Computed values

## eta-Sn<sub>4</sub>Au (Ccce, No. 68)
DFT-r2SCAN results
computed bandgap: 0.00 eV

## HgZn<sub>2</sub>AsI<sub>3</sub> (Pm, No. 6), +2.4% equibiaxial strain in (010), other strain components zero
DFT-r2SCAN results
computed bandgap: 1.20 eV